BN (space group F-43m), Be on B's site next to a vacancy of N
functional: hybrid DFT (HSE06)
remark: Be_B–v_N(-2) has rearranged away from the named sites; shallow levels aren't counted
lowest stable charge state: -2 e